Calculated properties

Task: estimate the MS2 result for α-Sn in Fd-3m (at 6 GPa).
Answer: calculated Eg (direct) 0.192 eV
As measured, Sn (α, Fd-3m) at ambient pressure has a band gap of 0.0 eV (0 K).

Task: estimate the GGA-PBEsol result for ordered Ga0.5Al0.5N in P4/mmm, tetragonal.
Answer: cell parameter a 2.926 Å, length of lattice vector c 4.142 Å, density 5.840 g/cm3, average nearest-neighbor distance 2.069 Å, smallest first-neighbour distance of gallium 2.069 Å and d_max from Ga to its first coordination shell 2.071 Å